DFT results

| compound | symmetry | functional | result |
|---|---|---|---|
| YZrCu | C2/m | r²SCAN | mean Bader basin volume (Y) 17.5 Å³; mean Bader basin volume (Zr) 24.4 Å³; mean Bader basin volume (Cu) 23.8 Å³ |
| Sc3ZnC4 | Immm | r²SCAN | mean Bader basin volume (Sc) 9.8 Å³; mean Bader basin volume (Zn) 13.1 Å³; mean Bader basin volume (C) 12.7 Å³ |
| Na2AgHgF8 | P-1 | r²SCAN | mean Bader basin volume (Na) 8.2 Å³; mean Bader basin volume (Ag) 14.1 Å³; mean Bader basin volume (Hg) 16.2 Å³; mean Bader basin volume (F) 14.6 Å³ |
| Mg15Ti | P-6m2 | r²SCAN | mean Bader basin volume (Mg) 18.8 Å³; mean Bader basin volume (Ti) 71.9 Å³ |
| Ca5YS6 | C2/m | r²SCAN | mean Bader basin volume (Ca) 13.3 Å³; mean Bader basin volume (Y) 15.1 Å³; mean Bader basin volume (S) 31.6 Å³ |
| C6H24F2N12O10P2 | P1 | r2SCAN+rVV10 | mean Bader basin volume (C) 4.0 Å³; mean Bader basin volume (H) 2.5 Å³; mean Bader basin volume (P) 3.0 Å³; mean Bader basin volume (O) 17.4 Å³; mean Bader basin volume (N) 15.4 Å³; mean Bader basin volume (F) 16.8 Å³ |
| Sr4AgZn3 | Pmm2 | r²SCAN | mean Bader basin volume (Sr) 24.6 Å³; mean Bader basin volume (Ag) 40.7 Å³; mean Bader basin volume (Zn) 37.7 Å³ |
| La2Pt2Sb | P4/mbm | r²SCAN | mean Bader basin volume (La) 21.0 Å³; mean Bader basin volume (Pt) 25.8 Å³; mean Bader basin volume (Sb) 30.4 Å³ |